Calculations on Sb4 on θ-TaN(0001) terminated by a full NH layer in place of the next N (lowest-energy 3D or upright configuration) with DFT-PBEsol (remark: an idealized termination) yield a smallest Sb-Sb separation within the cluster of 2.82 Å, a shortest bond length to surface H of 3.00 Å, a Bader net charge on the supported cluster (positive = electron-deficient) of 0.02 e, a m_s of the cluster (Hirshfeld, net) of 0.0 Bohr magnetons and an adhesion energy relative to the free cluster frozen in its supported geometry (positive = bound) of 0.25 eV.